DFT results

bare Si(100), with buckled dimers (p(2×2)) versus amorphous Si2N2O with 1.7 NH2, 3.4 OH and 3.4 NH per nm², initial uptake of GeH4 with no inhibitor, p_precursor = 10 Pa
functional: transition-state theory on rev-vdW-DF2//r2SCAN+rVV10 (no better than guessing on published processes)
remark: this method missed its lab check on sticking probabilities; first steps on ideal surfaces, not a film's selectivity; one patch of a glass that a learned potential made; the slab has a lower form; this approach missed its lab check on selectivity; uptake on bare Si may be too low
log10 of the uptake-rate selectivity for bare Si over Si2N2O at 400 °C: 10.0
log10 of the uptake-rate selectivity for bare Si over Si2N2O at 500 °C: 8.7
log10 of the uptake-rate selectivity for bare Si over Si2N2O at 600 °C: 6.9